Calculated properties

Compound  Space group  Theory  Remark  Result
(110) cubic Li3Ni2Zn8 surface  I-43m, no. 217  r²SCAN  on (110), with the saddle 0.05 eV below the gas  r2SCAN activation energy for H2O dissociation from the gas phase 0.00 eV
orthorhombic SrCdGeS4  Ama2, no. 40  r2SCAN+rVV10  -  net magnetic moment μ 0.00 μB/atom